Simulation summary

[transition-state theory on rev-vdW-DF2//r2SCAN+rVV10] amorphous AlOF, ligand transfer F* + Zn(CH3)2 → CH3* + ZnF(CH3), which hands CH3 to a top Al atom (originally bonded to 4 F and 2 O), 1.39 nm² cell (remark: r2SCAN+rVV10 missed its lab check on barriers; a higher saddle may lie on the way; a lower path may exist; one site of one small amorphous model; the barrier may be largely the molecule's release from another site; the products lie above the transition state; the starting site has a lower form): log10(rate/s⁻¹) per free site, from the gas at 1 Torr and 150 °C = -9.2, log10(rate/s⁻¹) per free site, from the gas at 1 Torr and 250 °C = -7.3, log10(rate/s⁻¹) per free site, from the gas at 1 Torr and 350 °C = -6.0, log10 of the kinetic constant in s⁻¹ for the adsorbed molecule passing over the barrier at 150 °C = -1.2, log10 of the kinetic constant in s⁻¹ for the adsorbed molecule passing over the barrier at 250 °C = 1.3, log10 of the kinetic constant in s⁻¹ for the adsorbed molecule passing over the barrier at 350 °C = 3.1
[TASK on r2SCAN geometries] sulfur-doped InSb (F-43m) with a dopant concentration of 9.0×10²⁰ atoms/cm³ (6.25% of the antimony replaced), regular array of uncharged dopant atoms, r2SCAN+rVV10-optimized cell of the undoped host, spin-orbit effects omitted (remark: the same calculation in HSE06 missed its lab check; the sampled k-points may miss some valleys): absorption-edge blueshift for the pristine host with as many added electrons and a uniform compensating background = 1.194 eV, optical mass of the pristine host at the same free-electron density with compensating jellium = 0.213 mₑ, Drude plasma frequency of the pristine host with the same electron concentration and a uniform compensating background = 2.41 eV